First-principles data

We ran r2SCAN+rVV10 on the etch step PF3(g) → F (on 1 Al) + PF2 (on 2 Al and 1 O) (PF3 breaking its P-F bond) on clean alpha-Al$_{2}$O$_{3}$ (1$\bar{1}$02) (1.22 nm² supercell) (remark: not checked against measurements) and found that its product energy minus the sum of the isolated reactant energies is -2.17 eV.